Calculated properties

Calculations on Y on Al's site next to a vacancy of Al in wurtzite AlN [P63mc] (charge 0, spin 3/2, about Cs symmetry, nucleus: N with 2 Al at 1.82 Å and 1 Y at 2.16 Å, 3.29 Å from the atom with the most spin) with r2SCAN on HSE06 geometries (remark: in a test radical the isotropic part was over 25% off the all-electron value) yield a ¹⁴N Fermi contact hyperfine constant of 14.7 MHz and a ¹⁴N dipolar HFCC A_dip (A∥ = A_iso + 2A_dip) of 11.2 MHz.

With rev-vdW-DF2, we obtain for the elementary step CH3CH2OH* ⟶ CH2CH2OH* + H* on a Ru(0001) surface precovered with trimethylenemethane, C(CH2)3, at 2.9 nm⁻² (1.02 nm² cell, tmm: trimethylenemethane) a d(C–H) at the transition state for the bond being cleaved of 1.53 Å, an imaginary frequency of the transition state (magnitude, rigid slab) of 948 cm^-1, a net charge on the adsorbate at the saddle point (Bader partitioning) of -0.18 e and a ZPE correction to the forward barrier of -0.13 eV.

Calculations on the reaction AlH3(N(CH3)3)* → AlH3* + N(CH3)3* on Al-terminated RuAl(100) precovered with 7.4 CO per nm² (lateral cell area: 1.07 nm²) with optB88-vdW//rev-vdW-DF2 (remark: the same calculation in rev-vdW-DF2 missed its lab check on clean surfaces' barriers; only an estimate, as no saddle converged) yield an ETS − EIS, with the adsorbed reactant as initial state of 1.35 eV, an apparent activation barrier, referenced to the gas-phase reactant of -1.20 eV and an ETS(covered) − ETS(clean), both relative to the gas phase of 0.13 eV.

Calculations on a surface Y atom (bonded to 6 O, and to O of the adsorbate; 1.5 Å below the adsorbate-free surface's top heavy atom) beside reacted acetic acid (split into C2H3O2 (on Y) and H (on O)) on hydroxylated bixbyite Y2O3(111), with 3.1 bridging OH per nm² (coverage 0.52 per nm²) with r2SCAN on r2SCAN+rVV10 geometries (remark: other products may be lower) yield a Q_Bader of Y (ground state) of 2.23 e and a Bader charge of Y with the core hole (hole charge included) of 2.53 e.

With r2SCAN with half a core hole, we obtain for an O atom (neighbours Ga at 1.84 Å (which has 4 O), Ga at 1.89 Å (5 O), Ga at 2.11 Å (5 O)) in amorphous In-Ga oxide (In:Ga = 1:2) (defect-free, quenched sample 7, 1 eV broadening, energy scale calibrated to ZnO's measured peak) (remark: such values missed their lab check; a learned potential made the glass) an onset energy of the oxygen K-edge NEXAFS spectrum at the 0.25 Mb level of 532.68 eV, an O K-edge XAS intensity-weighted average energy (IWAE, 528–548 eV) of 539.20 eV, an O K-edge XAS peak position (1st of 3 peaks) of 537.8 eV, an energy of the 2nd of 3 peaks in the O K-edge XANES of 539.6 eV and an oxygen K-edge NEXAFS peak position (3rd peak out of 3) of 545.8 eV.

Calculations on gaseous Sn(CH3)F3 with ωB97X-D3(BJ) yield a μ_tot of 4.65 D.

With HSE06 hybrid DFT, we obtain for substitutional aluminum on the hafnium site complexed with substitutional aluminum on the hafnium site in monoclinic hafnia (charge -1, spin 1/2, about C1 symmetry, nucleus: O with 1 Al at 1.85 Å and 2 Hf at 2.17 to 2.20 Å, 2.38 Å from the atom with the most spin) (remark: this charge is never the stable one) a ¹⁷O HFC principal value Aii (lowest in magnitude) of -11.7 MHz, an intermediate-magnitude principal value of the ¹⁷O hyperfine tensor of -12.0 MHz, a largest-magnitude principal value of the ¹⁷O hyperfine tensor of -107 MHz and a core contribution to the ¹⁷O Fermi contact term of 26.7 MHz.

With PBEsol ΔSCF on r2SCAN+rVV10 geometries, we obtain for an I atom (bonded to Ti, and to Si of the surface) of intact adsorbed TiI4 on clean (010) face of orthorhombic NiSi (Pnma, shortest axis b) (adsorbed at a surface density of 0.89 × 10¹⁴ per cm²) (remark: not checked against measurements; the thin slab distorts; the surface is metastable, as it has a lower form; partly dissociated, with a bond stretched by over 18%; at best metastable, as a reacted form is lower) a core-level I 3d5/2 binding-energy shift (relative to I bonded to Ti in gaseous titanium tetraiodide, after adding the adsorbate-free surface's work function) of -2.15 eV.

With PBE0-D3(BJ)//ωB97X-D3(BJ), we obtain for the ligand redistribution W(CH3)3Cl3(g) + Al(CH3)3(g) → W(CH3)4Cl2(g) + Al(CH3)2Cl(g) (remark: not checked against measurements) an enthalpy of the singlet transition state relative to the separated reactants at 298 K of -36.0 kJ mol⁻¹.

Calculations on Ir(CH3NC(CH3)NCH2)(CO)2 adsorbed on Ir(111) precovered with 6.2 CN per nm² (1.61 nm² cell) with rev-vdW-DF2 (remark: this method missed its lab check on clean surfaces; the layer rearranges into a higher form than its reference, and a lower one may exist; the search may have missed a lower arrangement of the layer; it binds differently on the clean surface) yield a shift in adsorption energy vs. the clean surface (positive if weaker) of 0.71 eV.

With PBEsol ΔSCF on r2SCAN+rVV10 geometries, we obtain for an N atom (in C8H24N4Ta; bonded to 2 C and Ta) of the adsorbed product of the step Ta(NMe2)5 → Ta(NMe2)4* + NMe2* on clean W(110) surface (adsorbed at a surface density of 0.88 × 10¹⁴ per cm²) (remark: its lab check passed, but had no case like this; the product may have lower forms; the hole is probably overscreened in this small cell; a charge-transfer final state, so the main line may lie higher) a N 1s binding energy (referenced to the Fermi level, calibrated to one measured line) of 398.73 eV.

Calculations on the cleavage of the Si–O bond by HF in water for the Si(OH)F2-OSiH3 cluster model of SiO2 (4 additional explicit water molecules, 1 M etchant, associative mechanism) with DLPNO-CCSD(T)/CBS//B3LYP-D4 plus ωB97M-V/SMD solvation (remark: this method missed its lab check; the change with temperature is unreliable) yield a base-10 logarithm of the per-bond Eyring rate in s⁻¹ at 80 °C and an etchant concentration of 1 mol L⁻¹ of 4.0.